Calculated properties

Mo(110) + 0.5 ML O (3-fold hollow, 2×1), one impact of a neutral 25 eV Kr atom, incident along the normal, on a line that passes 0.97 Å from Mo 0.1 Å below the top and 1.70 Å from Mo at the top, slab at 0 K | RPBE molecular dynamics (remark: not checked against measurements; one trajectory, not a mean) | kinetic energy retained by the reflected krypton 3.21 eV | E_out/Ein for reflected Kr 12.8 %